DFT results

With r2SCAN+rVV10, we obtain for Cu4SnTe4 [C2/m] a net spin moment of 0.0 μ_B/atom.
With r2SCAN+DMFT at 600 K with a fixed double counting, paramagnetic, we obtain for Zr2VFe3 [P63/mmc] (double counting: fixed, bands: r2scan, kelvin: 600) a DMFT bandgap E$_g$ in the PM phase of 0.0 eV, a DMFT mass enhancement of 1.37, a DMFT electronic specific heat coefficient per formula unit of 22.5 mJ/(mol K²), a maximum persistent local magnetic moment along one axis in the paramagnetic state (DMFT) of 0.36 Bohr magnetons and a largest equal-time local moment ⟨m_z²⟩^(1/2) from dynamical mean-field theory (DMFT) of 1.82 Bohr magnetons.
Calculations on Cd3IrO6 [P-31c] (transition: Néel) with HSE06 fit to orders yield a HSE06 Weiss constant from a fit to ordered spin states of -202 K.
Calculations on Ba$_3$(BO$_3$)$_2$ [R$\bar{3}$c] with HSE06 yield a calculated electronic band gap of 6.0 eV.
Calculations on NdHfAl2 [R3m] with r2SCAN yield a heat of formation of -0.4 eV/atom.
Calculations on the (001) surface of Sr2MgGe2O7 [P-421m] with r2SCAN yield a specific surface energy of 1.1 J m-2.
With r2SCAN, we obtain for the (102) face of Ir$_2$WO$_6$ [P2/c] an E$_{vac}$ − E$_F$ of 6.1 eV.
Calculations on CuNiCoSnS$_4$ [P4/nmm] with r2SCAN+rVV10 yield a maximum local magnetic moment of 1.92 Bohr magnetons, a μ$_{0M}$ of 0.00 T, an absolute DOS spin polarization at E$_F$ of 0.00 % and an energy of the lowest non-ferromagnetic order relative to the ferromagnetic state of -34 meV per magnetic atom.
Calculations on IrMoO$_5$ [P2$_1$/c] with r2SCAN+rVV10 yield a volume per atom of 12 Å³/atom.
Calculations on Cd$_4$TlBiAs$_4$ [P2/m] with HSE06 with spin-orbit coupling yield an energy gap E$_g$ from HSE06 with spin-orbit interaction of 0.00 eV and an E$_{inv}$ (HSE06, negative for inverted bands) of -0.60 eV.
With r2SCAN, we obtain for MgFe2Ni3Sb3 [Imm2] a heat of formation of -0.2 eV/atom.
With HSE06, we obtain for Ni$_2$PdO$_4$ [Cmmm] an average altermagnetic splitting ⟨ΔE⟩ from HSE06 of 0.087 eV.
With r2SCAN, we obtain for the (010) face of SrMnO$_2$ [Pna2$_1$] a specific surface energy of 0.8 J m-2.
Calculations on the (100) face of calcium ferrite-type CaAl$_2$O$_4$ [Pnma] with r2SCAN yield a valence band maximum below the vacuum level of 3.4 eV.
Calculations on Ca$_2$CrTiO$_6$ [P2$_1$/c] (bands: r2scan, kelvin: 600) with r2SCAN+DMFT on the frontier bands at 600 K, paramagnetic yield a long-lived local moment from DMFT on the frontier bands of 2 Bohr magnetons.
With r2SCAN, we obtain for Ti$_3$SiC [Cmcm] a heat of formation of -0.9 eV/atom.